{"compound": "AlB2-type MgB2", "system": "yttrium substituting for magnesium (Y_Mg), 1 out of 8", "method": "LDA", "DOS within ~0.4 eV of E_F [states/eV per atom]": 0.208}
{"compound": "BaCa3Al8", "space_group": "P3m1, trigonal", "method": "r2SCAN+SOC", "DOS within ~0.4 eV of E_F [states/eV per atom]": 0.461}
{"compound": "Ge3SiC", "space_group": "Cm, monoclinic", "system": "nitrogen substituting for carbon (N_C) (next to 3 Ge and 1 Si), 1 out of 6", "method": "LDA", "DOS within ~0.4 eV of E_F [states/eV per atom]": 0.108}
{"compound": "CoNi2CuAl4", "space_group": "P4mm, tetragonal", "system": "neutral antisite aluminum on the cobalt sublattice (Al_Co), cell size N_atoms = 32", "method": "r2SCAN", "DOS within ~0.4 eV of E_F [states/eV per atom]": 0.308, "near-E_F spin polarization [%]": -3.38, "net μ_spin per cell [μB]": 1.971, "maximum spin magnetic moment on a single atom [μB]": 0.903}
{"compound": "MnFeCo3Ni2Pd", "space_group": "P-1, triclinic", "method": "r2SCAN", "DOS within ~0.4 eV of E_F [states/eV per atom]": 0.654, "near-E_F spin polarization [%]": -56.73, "maximum spin magnetic moment on a single atom [μB]": 3.655, "alloy formation enthalpy from the C2/m parent compounds MnFeCo3Ni3 and MnFeCo3Pd3 [meV/atom]": 28.64}
{"compound": "Mg4YCu2", "space_group": "R-3m, rhombohedral", "method": "r2SCAN+SOC", "DOS within ~0.4 eV of E_F [states/eV per atom]": 0.352}
{"compound": "CaCu4Si3", "space_group": "P4/mmm, tetragonal", "system": "antimony substituting for silicon (Sb_Si) (5-fold site), 1 out of 12", "method": "r2SCAN+SOC", "DOS within ~0.4 eV of E_F [states/eV per atom]": 0.325}
{"compound": "Hf2ZrC2N", "space_group": "P-3m1, trigonal", "system": "neutral antisite nitrogen on the carbon sublattice (N_C), cell size N_atoms = 24", "method": "HSE06", "DOS within ~0.4 eV of E_F [states/eV per atom]": 0.153}